First-principles data

Formula; Space group; Method; Calculated band gap Eg [eV]
Ti12Sn3GeO32; C2; r2SCANh; 3.69